Simulation summary

At the r2SCAN meta-GGA level, bilayer ruthenate Ca3O7Ru2 shows a calculated Eg (insulating spin channel) of 1.48 eV.